First-principles data

Task: estimate the r²SCAN result for the (10-11) surface of rhombohedral Ca2RuZn3 (R-3m) (remark: on (10−11), nearest to Ru and Zn).
Answer: r2SCAN E_act for N2_ads dissociation 2.02 eV, activation barrier Ea for dissociative adsorption of N2(g) calculated with the r2SCAN functional 0.99 eV and r2SCAN transition-state energy for N2 dissociation 0.988 eV